Simulation summary

Compound & Symmetry & System & Functional & Remark & Result \\
\hline
LaRh6Ge3As & P-6m2 & Zn substituting for Ge, 1 in 9 & r2SCAN meta-GGA & doubtful & energy of substitution 0.92 eV \\
IrRhZnSn & F-43m & (110) surface, 11.0 Å film & TM & doubtful: it includes the strain energy of another functional's geometry & surface formation energy 1.62 J/m2 \\